DFT results

PET-OMat-S+D3(BJ) (machine-learned potential) gives Cd3ZnSe4 (space group Pmm2) a G_VRH of 16.64 GPa and an isotropic Young's modulus in the Voigt–Reuss–Hill (VRH) scheme of 45.12 GPa.
PBE+D3(BJ) gives an isolated sheet of ordered In₀.₅Ga₀.₅Te (space group Pm, No. 6) (2L) (remark: doubtful) a conduction band minimum below the vacuum level of 4.1 eV.
revPBE predicts that the (110) surface of ordered Mg₀.₅Zn₀.₅O (space group P4/mmm, No. 123) (film thickness 6.4 Å) has a conduction band minimum below the vacuum level of 2.9 eV.
PBEsol predicts that Ga5AlP6 (space group Cm) has a V/N of 20 Å³ per atom.